* I4/m Nb4N5(001) on Fm-3m Cu(100): r2SCAN+rVV10 W_sep 1.88 J m-2, minimum distance across the interface d_min 2.00 Å, Φ(Nb4N5) − Φ(Cu) -1.51 eV
* NbC/Cd2SeTe(001): r²SCAN interfacial energy per unit area (γ_int) 0.546 J m-2
* Ca4Sb2O(001) (I4/mmm) with a ZrNi3(10-11) (P6_3/mmc) overlayer: r2SCAN+rVV10 with HSE06 band edges (remark: this method failed a lab check: a barrier's change between two metals on one substrate) n-type barrier height 0.395 eV, p-type barrier height 0.969 eV
* CaMg2Sb2(0001) (P-3m1)/GaAs(110) (F-43m) heterojunction, coincidence cell 3: r2SCAN+rVV10 with HSE06 band edges valence band offset Ev(CaMg2Sb2) − Ev(GaAs) 0.349 eV, conduction band offset Ec(CaMg2Sb2) − Ec(GaAs) 0.218 eV
* BN(110) (F-43m)/InAs(110) (F-43m) heterojunction: r2SCAN+rVV10 with HSE06 band edges valence band offset Ev(BN) − Ev(InAs) -1.91 eV, conduction band offset Ec(BN) − Ec(InAs) 3.59 eV
* Rh(001) on BaWO4(101) (scheelite structure): r2SCAN+rVV10 with HSE06 band edges n-type barrier height 2.58 eV
* KLaS2(10-14) (R-3m) with an Ag(110) (Fm-3m) overlayer, coincidence cell 3: r2SCAN+rVV10 with HSE06 band edges (remark: this method failed a lab check: a barrier's change between two metals on one substrate) n-type barrier height 0.857 eV, p-type barrier height 2.59 eV
* Ba5Ta4O15(0001) (P-3m1) with an Au(111) (Fm-3m) overlayer: r2SCAN+rVV10 with HSE06 band edges (remark: this method failed a lab check: a barrier's change between two metals on one substrate) n-type barrier height 2.25 eV, p-type barrier height 2.10 eV
* 1L-In2Se3-oct/1L-ZrSe2: r2SCAN+rVV10 with HSE06 band edges conduction band offset Ec(In2Se3-oct) − Ec(ZrSe2) -0.441 eV
* Pb(100) (Fm-3m) on top of AgAlSe2(101) (I-42d): r2SCAN+rVV10 minimum distance across the interface d_min 2.89 Å, interface dipole -0.907 eV
* 1L-YOI/1L-WTe2: r2SCAN+rVV10 interlayer binding energy 13.3 meV/Å^2, d_interlayer 3.91 Å, interface dipole -0.0862 eV
* I4/mmm In(101) on P4/nmm LaSF(001): r2SCAN+rVV10 minimum distance across the interface d_min 2.78 Å, interface dipole -0.531 eV